Simulation summary

DFT (PBE) run on rutile HfO2 finished: energy relative to the P21/c phase = 23.72 meV atom⁻¹
r2SCAN+D3(BJ) run on ZrSe2 in No. 137 finished: energy relative to the P21/c phase = 187.6 meV atom⁻¹
DFT (PBE) run on ReO3-type WO3 (remark: doubtful: it includes the strain energy of another functional's geometry) finished: energy relative to the P21/c phase = 32.33 meV atom⁻¹
MACE-MPA-0 (machine-learned potential) run on bridgmanite (MgSiO3) in No. 62 finished: energy relative to the P21/c phase = 231.1 meV atom⁻¹
DFT (PBE) run on MoO3-II (remark: doubtful: it includes the strain energy of another functional's geometry) finished: energy relative to the P21/c phase = 12.33 meV atom⁻¹
MACE-MPA-0 (machine-learned potential) run on ZrO2 in P42/nmc finished: energy relative to the P21/c phase = 40.25 meV atom⁻¹
DFT (r2SCAN) run on Ag2Te in No. 139 finished: energy relative to the P21/c phase = 43.76 meV atom⁻¹
PET-OMat-S+D3(BJ) (machine-learned potential) run on trigonal Se in P3121 finished: energy relative to the P21/c phase = -62.56 meV atom⁻¹
DFT (r2SCAN) run on TiSnPb2O6 in No. 99 (remark: doubtful: it includes the strain energy of another functional's geometry) finished: energy relative to the P21/c phase = -16.63 meV atom⁻¹